First-principles data

- ordered Ga0.25Al0.75P (space group P-43m), cerium at the gallium position, an ordered alloy, with the pure elements as reservoirs: HSE06 (remark: a hybrid suits this metal reservoir poorly; not checked against measurements) formation energy with Fermi level in mid gap -0.56 eV, most stable charge with Fermi level in mid gap 0.00 e, formation energy with Fermi level at valence band top (charge 0) -0.56 eV
- ordered Mg0.5Zn0.5O (space group Pmc2_1), tin at the zinc position, an ordered alloy, with the pure elements as reservoirs: r2SCAN with HSE06 band edges (remark: an unsure finite-size correction; not checked against measurements) formation energy with Fermi level in mid gap 0.30 eV, most stable charge with Fermi level in mid gap 2 e
- BiSbTe3 (space group P2/m), lithium at the bismuth position, an ordered alloy, with the pure elements as reservoirs: HSE06 (remark: an unsure finite-size correction; not checked against measurements) formation energy with Fermi level in mid gap -1.21 eV, most stable charge with Fermi level in mid gap -2 e, formation energy with Fermi level at valence band top (charge -2) -0.57 eV
- orthorhombic Sb2Se3 (space group Pnma), tin at the antimony position, on the 4c site with 5 Se neighbours at a mean 2.84 Å, with the pure elements as reservoirs: rev-vdW-DF2 with HSE06 band edges (remark: not checked against measurements) formation energy with Fermi level in mid gap -0.18 eV, most stable charge with Fermi level in mid gap -1 e
- InAl3As4 (space group P-43m), Cd on Al's site, an ordered alloy, with the pure elements as reservoirs: rev-vdW-DF2 with HSE06 band edges (remark: not checked against measurements) formation energy with Fermi level in mid gap 1.12 eV, most stable charge with Fermi level in mid gap -1 e
- ordered AlSb0.75As0.25 (space group P-43m), tin at the arsenic position, an ordered alloy, with the pure elements as reservoirs: rev-vdW-DF2 with HSE06 band edges (remark: not checked against measurements) formation energy with Fermi level in mid gap 1.61 eV, most stable charge with Fermi level in mid gap -1 e
- cubic Sc2O3 (space group Ia-3), silver at the scandium position, on the 8a site with 6 O neighbours at a mean 2.12 Å, with the pure elements as reservoirs: rev-vdW-DF2 with HSE06 band edges (remark: not checked against measurements) formation energy with Fermi level in mid gap 8.95 eV, most stable charge with Fermi level in mid gap -2 e
- rhombohedral Bi2Se3, calcium at the bismuth position, with the pure elements as reservoirs: r2SCAN+rVV10 with HSE06 band edges (remark: not checked against measurements) formation energy with Fermi level in mid gap -3.22 eV, most stable charge with Fermi level in mid gap -1 e
- tetragonal BaTiO3, niobium at the titanium position, with the pure elements as reservoirs: HSE06 (remark: the perfect host is probably unstable at 0 K; a hybrid suits this metal reservoir poorly; not checked against measurements) formation energy with Fermi level in mid gap -0.15 eV
- rock salt PbSe (space group Fm-3m), carbon at the lead position, with the pure elements as reservoirs: r2SCAN+rVV10 with HSE06 band edges (remark: not checked against measurements) formation energy with Fermi level in mid gap 5.49 eV, most stable charge with Fermi level in mid gap 2 e
- MgAl2O4 spinel (space group Fd-3m), palladium at the aluminum position, with the pure elements as reservoirs: rev-vdW-DF2 with HSE06 band edges (remark: not checked against measurements) formation energy with Fermi level in mid gap 7.76 eV, most stable charge with Fermi level in mid gap 0.00 e
- cadmoselite (CdSe), scandium at the cadmium position, with the pure elements as reservoirs: HSE06 (remark: a hybrid suits this metal reservoir poorly; not checked against measurements) formation energy with Fermi level in mid gap -2.67 eV, most stable charge with Fermi level in mid gap 1 e, formation energy with Fermi level at valence band top (charge +1) -3.46 eV
- zinc blende ZnS (space group F-43m), chromium interstitial, with the pure elements as reservoirs: rev-vdW-DF2 with HSE06 band edges (remark: a lower state may be missing; not checked against measurements) formation energy with Fermi level in mid gap 2.51 eV, most stable charge with Fermi level in mid gap 1 e
- cuprite Cu2O, lead at the copper position, with the pure elements as reservoirs: HSE06 (remark: not checked against measurements) formation energy with Fermi level in mid gap 1.39 eV, most stable charge with Fermi level in mid gap 1 e, formation energy with Fermi level at valence band top (charge +1) 0.37 eV, formation energy with Fermi level at valence band top (charge 0) 1.72 eV
- hexagonal CdS, platinum at the cadmium position, with the pure elements as reservoirs: r2SCAN+rVV10 with HSE06 band edges (remark: not checked against measurements) formation energy with Fermi level in mid gap 3.02 eV, most stable charge with Fermi level in mid gap 0.00 e
- stibnite Sb2S3, lithium at the antimony position, on the 4c site with 6 S neighbours at a mean 2.84 Å, with the pure elements as reservoirs: r2SCAN+rVV10 with HSE06 band edges (remark: a lower state may be missing; not checked against measurements) formation energy with Fermi level in mid gap -1.51 eV, most stable charge with Fermi level in mid gap -2 e
- CuAu-I Ga0.5Al0.5As, cerium at the gallium position, an ordered alloy, with the pure elements as reservoirs: rev-vdW-DF2 with HSE06 band edges (remark: not checked against measurements) formation energy with Fermi level in mid gap 0.76 eV, most stable charge with Fermi level in mid gap 0.00 e
- luzonite Ga0.75Al0.25As, cobalt at the gallium position, an ordered alloy, with the pure elements as reservoirs: rev-vdW-DF2 with HSE06 band edges (remark: not checked against measurements) formation energy with Fermi level in mid gap 1.70 eV, most stable charge with Fermi level in mid gap -1 e
- ordered AlSb0.125As0.875 (space group F-43m), sulfur at the arsenic position, an ordered alloy, on the 24g site with 4 Al neighbours at a mean 2.47 Å, with the pure elements as reservoirs: HSE06 (remark: not checked against measurements) formation energy with Fermi level in mid gap -0.45 eV, most stable charge with Fermi level in mid gap 1 e, formation energy with Fermi level at valence band top (charge +1) -1.28 eV
- ordered In0.75Al0.25As (space group P-43m), potassium at the aluminum position, an ordered alloy, with the pure elements as reservoirs: HSE06 (remark: not checked against measurements) formation energy with Fermi level in mid gap 3.33 eV, most stable charge with Fermi level in mid gap 0.00 e, formation energy with Fermi level at valence band top (charge +1) 3.22 eV, formation energy with Fermi level at valence band top (charge 0) 3.33 eV, formation energy with Fermi level at valence band top (charge -1) 3.85 eV, formation energy with Fermi level at valence band top (charge -2) 4.48 eV
- CdTe, boron interstitial, with the pure elements as reservoirs: r2SCAN+rVV10 with HSE06 band edges (remark: a lower state may be missing; not checked against measurements) formation energy with Fermi level in mid gap 3.63 eV, most stable charge with Fermi level in mid gap 1 e
- InAl3P4 (space group P-43m), Ni on Al's site, an ordered alloy, with the pure elements as reservoirs: HSE06 (remark: a hybrid suits this metal reservoir poorly; not checked against measurements) formation energy with Fermi level in mid gap 1.73 eV, most stable charge with Fermi level in mid gap -1 e, formation energy with Fermi level at valence band top (charge 0) 2.34 eV, formation energy with Fermi level at valence band top (charge -1) 2.93 eV, formation energy with Fermi level at valence band top (charge -2) 5.00 eV
- B3 AlP, erbium at the aluminum position, with the pure elements as reservoirs: HSE06 (remark: the guest's 4f shell is frozen; not checked against measurements) formation energy with Fermi level in mid gap 0.07 eV, most stable charge with Fermi level in mid gap 0.00 e, formation energy with Fermi level at valence band top (charge 0) 0.07 eV
- YAG (Y3Al5O12), potassium at the aluminum position, on the 16a site with 6 O neighbours at a mean 1.92 Å, with the pure elements as reservoirs: r2SCAN with HSE06 band edges (remark: a lower state may be missing; not converged with the cell's size; not checked against measurements) formation energy with Fermi level in mid gap 8.44 eV, most stable charge with Fermi level in mid gap -2 e
- ordered Mg0.125Zn0.875Se (space group F-43m), beryllium at the zinc position, an ordered alloy, on the 24g site with 4 Se neighbours at a mean 2.46 Å, with the pure elements as reservoirs: r2SCAN with HSE06 band edges (remark: not checked against measurements) formation energy with Fermi level in mid gap 0.05 eV, most stable charge with Fermi level in mid gap 0.00 e
- rutile GeO2, gadolinium at the germanium position, with the pure elements as reservoirs: r2SCAN with HSE06 band edges (remark: the guest's 4f shell is frozen; not checked against measurements) formation energy with Fermi level in mid gap -0.97 eV, most stable charge with Fermi level in mid gap -1 e
- ordered ZnSe0.25S0.75 (space group P-43m), gadolinium at the zinc position, an ordered alloy, with the pure elements as reservoirs: r2SCAN with HSE06 band edges (remark: the guest's 4f shell is frozen; not checked against measurements) formation energy with Fermi level in mid gap -1.78 eV, most stable charge with Fermi level in mid gap 1 e
- ordered Ga0.5Al0.5Sb (space group P-4m2), calcium at the aluminum position, an ordered alloy, with the pure elements as reservoirs: rev-vdW-DF2 with HSE06 band edges (remark: not checked against measurements) formation energy with Fermi level in mid gap 0.21 eV, most stable charge with Fermi level in mid gap -1 e
- InSb, vanadium at the indium position, with the pure elements as reservoirs: r2SCAN+rVV10 with HSE06 band edges (remark: an unsure finite-size correction; not checked against measurements) formation energy with Fermi level in mid gap 1.12 eV, most stable charge with Fermi level in mid gap 0.00 e
- alpha-TeO2, manganese at the tellurium position, in the growth that favours it most, with chemical potentials relative to the elements of -4.16 eV for Mn and -0.97 eV for Te: r2SCAN with HSE06 band edges (remark: not checked against measurements) formation energy with Fermi level in mid gap 1.51 eV
- cristobalite-like GeSe2 (space group I-42d), cadmium at the germanium position, with the pure elements as reservoirs: r2SCAN+rVV10 with HSE06 band edges (remark: not checked against measurements) formation energy with Fermi level in mid gap 0.67 eV, most stable charge with Fermi level in mid gap -2 e
- ZrSiO4 (space group I4_1/amd), vanadium at the zirconium position, with the pure elements as reservoirs: HSE06 (remark: a hybrid suits this metal reservoir poorly; not checked against measurements) formation energy with Fermi level in mid gap 4.40 eV, most stable charge with Fermi level in mid gap -1 e, formation energy with Fermi level at valence band top (charge +1) 4.13 eV, formation energy with Fermi level at valence band top (charge 0) 5.21 eV, formation energy with Fermi level at valence band top (charge -1) 7.63 eV, formation energy with Fermi level at valence band top (charge -2) 12.63 eV